Calculated properties

Compound, System, Method, Remark, Principal ¹²¹Sb hyperfine value (smallest in size) [MHz], Principal ¹²¹Sb hyperfine value (middle in size) [MHz], Principal ¹²¹Sb hyperfine value (largest in size) [MHz]
A-lanthana, "Sb_La, charge +1, spin 1/2, about C3v symmetry, nucleus: Sb with 4 O at 1.99 Å, part of the defect and with the most spin", HSE06 hybrid DFT, this charge is never the stable one; the isotropic part lacks core polarization, 7623, 7623, 8216